{"compound": "Si4O5N2/Si(001)", "system": "Si atom (bonded to 4 Si at 2.35 to 2.37 Å; 8.9 Å into the Si from the interface) in a stack", "method": "r²SCAN ΔSCF on HSE06 geometries", "remark": "atoms' shifts narrowly missed their lab check; one small model of the interface; the frozen core made Si's shifts 12% too large in test molecules", "core-level Si 2p binding-energy shift (relative to the mean line inside the Si) [eV]": -0.02}
{"compound": "MeOH adsorbed on bare rutile TiO2(110)", "system": "not dissociated, surface concentration 0.87E14 cm-2", "method": "ωB97M-V//r²SCAN+rVV10", "remark": "depends on the slab's thickness", "adsorption energy (negative if bound) [eV]": -1.37}
{"compound": "gas-phase dissociation BMe2(NSi2H6) → BMe2 + NSi2H6", "method": "r²SCAN-D4//ωB97X-D3(BJ)", "remark": "not checked against measurements", "bond dissociation energy at 0 K [eV]": 5.37}
{"compound": "Ni3Sn-type Ni3Zr", "system": "relaxed using the r2SCAN functional", "method": "LAK", "mean Fermi velocity [×10⁵ m/s]": 3.76}
{"compound": "glassy Si2N2O", "system": "one H2 molecule, lowest-energy interstitial site of one cell, centre 2.73 Å from the nearest pristine host atom, shortest contact with the host H···O 2.57 Å, static configuration", "method": "r²SCAN+rVV10", "remark": "a learned potential made the glass", "Bader charge of the molecule [e]": 0.00, "bond length in the molecule [Å]": 0.747, "largest displacement of an atom of the glass [Å]": 0.03, "strain energy of the glass [eV]": 0.01}
{"compound": "an O vacancy near the interface of amorphous Al2O3 on amorphous In3GaZn2O8", "system": "5.2 Å into the amorphous Al2O3 from interface 1, total charge 0, reaction: the O vacancy + H2 → 2 H on its cations", "method": "HISS", "remark": "one path at one site in one model; may include a change elsewhere in the stack; not checked against measurements", "energy of the final state relative to the neutral site alone and H2 in the gas [eV]": -0.64}
{"compound": "tetragonal Hf0.5Zr0.5O2 (P42/nmc) whose cation sites are 12.5% Al and 6.25% Ge and whose O sites are 3.12% vacant for charge compensation", "system": "cell and ions relaxed to zero stress, single Hf13Zr13Al4Ge2O62 SQS cell", "method": "LDA", "remark": "the same calculation in r2SCAN+rVV10 missed its lab check; the tetragonal cell is distorted, and is tetragonal only on average", "mean static permittivity (at fixed strain)": 24.3, "lowest principal static permittivity (at fixed strain)": 19.8, "middle principal static permittivity (at fixed strain)": 23.8, "highest principal static permittivity (at fixed strain)": 29.3}
{"compound": "H_i defect in amorphous In-Ga oxide, cation ratio In:Ga = 2:1", "system": "180-atom cell, configuration 8, Fermi energy at the conduction band edge, ½H2 reference", "method": "r²SCAN", "remark": "a learned potential made the glass; not checked against measurements", "formation energy at the most stable site (charge +1) [eV]": -1.43, "formation energy at the most stable site (charge -1, counting only the hydride at -1) [eV]": 1.46}
{"compound": "two-atom system of uncharged Cu and Cs in free space", "system": "lowest electronic state found, interaction energy divided by the bare nuclear Coulomb repulsion", "method": "scalar-relativistic r²SCAN", "remark": "not checked against measurements", "screening function (2.4 Å apart)": -0.000127}
{"compound": "non-crystalline InGaZnO4", "system": "Ga atom (neighbours O at 1.84, 1.84 and 1.87 Å; nearest metal Zn at 2.85 Å; 1.67 Å from the defect) with the most spin in its sphere at an O vacancy (charge +1; the missing O was bonded to 1 In, 1 Ga and 1 Zn; nearest metals Ga at 1.7 Å, Zn at 2.1 Å, In at 2.2 Å, Zn at 2.8 Å and Zn at 3.0 Å)", "method": "r²SCAN", "remark": "a learned potential made the glass; this form is never the stable one in HSE06", "net s spin on the atom (in its PAW sphere) [electrons]": 0.085, "net p spin on the atom (in its PAW sphere) [electrons]": 0.104, "net d spin on the atom (in its PAW sphere) [electrons]": 0.007}
{"compound": "α-GaN", "system": "Mo substituting for Ga, charge state +1, 2 unpaired electrons, free-carrier scattering neglected, defect concentration 1 × 10²⁰ cm⁻³, directionally averaged", "method": "r²SCAN + T-matrix and Boltzmann transport", "remark": "this method missed its lab check on dopants that give free carriers; leaves out scattering by the defect's spin or reorientation", "lattice thermal conductivity at 300 K (with only the defect's mass change) [W/(m K)]": 202}
{"compound": "4H-SiC", "system": "Y substituting for C, Wyckoff 2a site, 4-fold coordinated by Si, mean neighbour distance 1.89 Å", "method": "HSE06", "remark": "a further charge may be stable; not checked against measurements", "lowest stable charge [e]": -1}